Zr_Nb point defect in R3c LiNbO₃, located at the 180° domain wall with wall plane (112̄0), the Y wall, charge -1, defect at (0, 0, 0) of the non-polar parent's rhombohedral cell, one defect per 82 Å² of wall by HSE06 on r2SCAN+rVV10 geometries (remark: not checked against measurements; uncorrected for its images' field, which can attract the wall) => E_bind (defect–wall, positive when attractive) 0.080 eV, defect energy offset between the two domains, magnitude 0.002 eV
Zr on the Hf sublattice at the 180° domain boundary on (100) in polar orthorhombic HfO₂ (Pca2_1, No. 29), with the tetragonal pattern reversed and the polar layers in register, charge 0, defect at (0, 0, 0) of the non-polar parent's cell, one defect per 51 Å² of wall by PBEsol on r2SCAN+rVV10 geometries (remark: not checked against measurements) => E_bind (defect–wall, positive when attractive) 0.029 eV, defect energy offset between the two domains, magnitude 0.000 eV
paired Si_Al and C_N substituents at the 180° DW on (213̄0) in wz-AlN, an IDB* with a kink every 2½ cells, whose step moves those kinks, charge 0, defect at (0.333, 0.667, 0) and (0.333, 0.667, -0.5) of the non-polar parent's cell, one defect per 82 Å² of wall by r2SCAN+rVV10 (remark: not checked against measurements) => E_bind (defect–wall, positive when attractive) 0.107 eV, defect energy offset between the two domains, magnitude 0.760 eV
Al_Zn at the 180° domain wall parallel to (101̄0) in hexagonal wurtzite ZnO, the zigzag inversion boundary IDB*, charge +1, one defect per 101 Å² of wall by LDA on r2SCAN+rVV10 geometries (remark: not checked against measurements; uncorrected for its images' field, which can attract the wall) => E_bind (defect–wall, positive when attractive) 0.118 eV, defect energy offset between the two domains, magnitude 0.000 eV
Sr on the Hf sublattice at the 180° domain boundary on (100) in polar orthorhombic Hf₀.₅Zr₀.₅O₂ (Pca2_1, No. 29), with the tetragonal pattern reversed and the polar layers in register, cations ordered in planes that alternate along c, charge -2, defect at (0, 0, 0) of the non-polar parent's cell, one defect per 51 Å² of wall by r2SCAN on r2SCAN+rVV10 geometries (remark: not checked against measurements; uncorrected for its images' field, which can attract the wall) => E_bind (defect–wall, positive when attractive) 0.271 eV, defect energy offset between the two domains, magnitude 0.008 eV
La on the Hf sublattice at the 180° domain boundary on (100) in polar orthorhombic Hf₀.₅Zr₀.₅O₂ (Pca2_1, No. 29), with the tetragonal pattern reversed and the polar layers in register, cations ordered in planes that alternate along c, charge -1, defect at (0, 0, 0) of the non-polar parent's cell, one defect per 51 Å² of wall by LDA on r2SCAN+rVV10 geometries (remark: not checked against measurements; the wall slides freely from some places; uncorrected for its images' field, which can attract the wall) => E_bind (defect–wall, positive when attractive) 0.365 eV
Ti on the Hf sublattice at the 180° domain boundary on (100) in polar orthorhombic HfO₂ (Pca2_1, No. 29), with the tetragonal pattern kept and the polar layers in register, charge 0, defect at (0, 0, 0) of the non-polar parent's cell, one defect per 51 Å² of wall by r2SCAN on r2SCAN+rVV10 geometries (remark: not checked against measurements; the fixed cell favours places midway through a step) => E_bind (defect–wall, positive when attractive) 0.111 eV
Ta in place of Ga at the 180° domain wall on (10-10) in wurtzite GaN, the zigzag inversion boundary IDB*, charge +2, one defect per 99 Å² of wall by PBEsol on r2SCAN+rVV10 geometries (remark: not checked against measurements; uncorrected for its images' field, which can attract the wall) => E_bind (defect–wall, positive when attractive) 0.199 eV, defect energy offset between the two domains, magnitude 0.000 eV